## Fe3Al2Si4 in Cmcm
r2SCAN results
K0: 191 GPa

## 2H-tungsten disulphide
r2SCAN+rVV10 results
density: 7.58 g/cm^3
energy above the convex hull of competing phases: -916 meV per atom
atomization energy per atom: 5.77 eV/atom
measured: density = 7.5 g/cm³ (hexagonal, 298 K), cohesive energy = 5.71 eV per atom (heats of formation)

## MnGe in P63/mmc, (10-10) surface
r2SCAN results
electron work function: 4.71 eV

## AgF4Tl in No. 14
r2SCAN results
density: 7.07 g/cm^3
energy above the convex hull of competing phases: 20 meV per atom
atomization energy per atom: 3.14 eV/atom

## Fe2UO6 in P-31m
r2SCAN results
energy gain ΔE of the spin-spiral (SS) state vs. the lowest collinear state: 0.0 meV per magnetic atom
spin-spiral twist rate q: 0 ° per nm
deviation from collinearity of the nearest mutually rotated spins in the spin spiral: 0.00 deg
fraction of the spin-twist energy cost canceled by competing exchange interactions: 35 %

## O4V3 in No. 3
r2SCAN+U results
net spin moment: 0.14 μB per atom

## CrAg in C2/m
r2SCAN results
density: 8.25 g/cm^3
energy above the convex hull of competing phases: 186 meV per atom
atomization energy per atom: 2.99 eV/atom
density of states at the Fermi level: 0.30 per eV per atom

## Ge3Sn7 in No. 1
r2SCAN results
volume per atom: 31.3 Å³/atom

## CrO4Ti in No. 109
r2SCAN+U results
net spin moment: 0.33 μB per atom

## Hf3O4 in No. 4
r2SCAN results
ΔEf: -3.21 eV/atom

## AuGaO5Si in No. 11
r2SCAN results
ΔEf: -1.61 eV/atom

## Au2O4Sr3 in No. 12
r2SCAN results
density: 7.13 g/cm^3
energy above the convex hull of competing phases: 49 meV per atom
atomization energy per atom: 4.68 eV/atom